Computed values

formula; case; theory; remark; result
F_i in a-In-Zn-O (In:Zn = 1:1); fluoride site at q = -1, bond lengths F–In 2.15 Å and F–Zn 2.22 Å, EF at the CBM, referenced to ½F2; HISS; "a learned potential made the glass; not checked against measurements; one site in one model"; formation energy (charge -1) -3.46 eV
the reaction SiI2CH3* → CH3* + SiI2* on Cu(111); -; optB88-vdW//rev-vdW-DF2; not checked against measurements; reaction energy (each species adsorbed separately) 0.23 eV